Q: What does r²SCAN+D3(BJ) give for Hf3S3Se2Te (space group #156) (remark: without LO-TO splitting)?
A: The highest phonon wavenumber at q = 0 (without LO–TO splitting) is 318 cm-1.